Q: What does r2SCAN give for orthorhombic B2LaRh2 (Fddd)?
A: The volume is 15.1 Å³ per atom.

Task: estimate the r2SCAN+rVV10 result for orthorhombic CaSc2Se4 (Pnma).
Answer: volume 23.5 Å³ per atom

Q: What does r2SCAN give for orthorhombic BiMg2O6V (Cmcm)?
A: The volume is 13.3 Å³ per atom.

Task: estimate the r2SCAN result for rhombohedral CaH3Li (R-3c).
Answer: volume 9.7 Å³ per atom